Calculated properties

Within r²SCAN, the Nb3Al2(100) surface in P4/mbm (13.9 Å thick layer) is found to have a specific surface energy of 2.6 J/m2. Within r2SCAN+D4, the (001) surface of CdO in Fm-3m (21.2 Å film) is found to have an absorptance of the freestanding film at 589 nm of 5.964 % and an absorptance of the freestanding film at 193 nm of 20.64 %.